We ran HSE06 on an oxygen divacancy (V<sub>O</sub>–V<sub>O</sub>) in beta-Ga<sub>2</sub>O<sub>3</sub> [C2/m] (+1 charge state, spin-1/2, at O sites with 3 and 3 Ga neighbors at average distances of 1.91 and 1.87 Å respectively, near-C1 symmetry) (remark: this charge is never the stable one) and found that its sum of Ga atomic spin populations is 0.69 electrons and its sum of O atomic spin populations is 0.31 electrons.